First-principles data

DFT-PBEsol gives a (112̄0)-oriented NiAgCu₄Al₂ surface (No. 160) (4.1 Å thick film) a specific surface energy of 1.51 J m-2.

DFT (LDA) gives ScCu₂O₄ (No. 15) (remark: doubtful: the cells may differ in a second way, such as a distortion that only some of them made, so their differences needn't come from the stated change) a DOS near E_F (about ±0.4 eV) of 0.501 states/eV per atom.